DFT results

(V_O + H) complex near the interface of a HfO2/SiO2 stack on a Si(001) substrate (model 2), at a depth of 0.0 Å in Si, measured from interface 1 between its upper (001) face and SiO2 by DFT-HSE06 (remark: one site in one model) → net spin magnetic moment in charge state +1 0.00 μ_B, length of the shortest bond formed by the H atom, with Si, charge state +1 1.675 angstrom, IAO charge on the hydrogen atom (q = +1) -0.17 e
same-plane nearest-neighbor sulfur vacancy pair in an isolated 2H-MoS2 monolayer by DFT-HSE06 (remark: the spin is unsure; such sites, shapes and spins missed their lab check) → spin magnetic moment per supercell, charge state -2 2 μ_B
one F atom on free-standing pristine graphene, at the transition state for passing through by rev-vdW-DF2 on r²SCAN+rVV10 geometries (remark: bonds of the sheet break open) → total magnetic moment μ_tot (spin contribution) 0.92 μ_B
N-decorated O vacancy near the interface of amorphous Al2O3 on amorphous In3GaZn2O8, in the amorphous In3GaZn2O8, 2.6 Å away from interface 1 by DFT-HSE06 (remark: one site in one model; the defect moves or rebonds away from this site) → net spin magnetic moment in charge state +3 0.00 μ_B, length of the shortest bond formed by the N atom, with O, charge state +3 1.403 angstrom, IAO charge on the nitrogen atom (q = +3) -0.11 e